At the PBEsol level, Au$_{2}$Cu$_{3}$ (space group Immm) shows a bulk modulus of 164 GPa.
According to PET-OMat-S (machine-learned potential), Hf$_{2}$Ni$_{2}$Au (space group P4/mbm) has a bulk modulus of 162 GPa.
At the N12 level, LiSnAs (space group R-3m) shows a bulk modulus of 39 GPa.
At the EAM (force field) level, NiPtAl (space group Pnma) shows a bulk modulus of 167 GPa.
At the r2SCAN level, ordered Ba$_{0.5}$Ca$_{0.5}$O (space group P4/mmm) shows a bulk modulus of 89 GPa.
According to PBEsol, HfZrW2Ag2 (space group Imma) has a bulk modulus of 173 GPa.
According to PBEsol, HfZrTaNbSn$_{2}$ (space group C2) has a bulk modulus of 139 GPa.
According to PBEsol, MgZn$_{2}$SSe$_{2}$ (space group I$\bar{4}$m2) has a bulk modulus of 62 GPa.
At the PBEsol level, RhPt$_{3}$Cu$_{12}$ (space group P4/mmm) shows a bulk modulus of 199 GPa.
According to PET-OMat-S (machine-learned potential), Ag4Ge2S4TeSe (space group Cm) has a bulk modulus of 47 GPa.
At the PBEsol level, BaTiBi$_{3}$ (space group P6$_{3}$/mmc) shows a bulk modulus of 47 GPa.
According to MACE-MPA-0+D3(BJ) (machine-learned potential), ordered Mg0.25Zn0.5Cd0.25S0.25Se0.25Te0.5 (space group P1, no. 1) has a bulk modulus of 51 GPa.